a free-standing (011) film of 8 cation layers cut from polar orthorhombic (Pca21) Hf0.5Zr0.5O2, polar axis c, Hf and Zr in alternate planes, with 1 × (O replaced by N on the positive face and H⁺ added on the negative face) per 37 Å² cell by r2SCAN+rVV10 (remark: not checked against measurements) => mean bond length of N bound to 4 cations (inside the film) 2.13 Å, mean Bader charge of N bound to 4 cations (inside the film) -1.62 e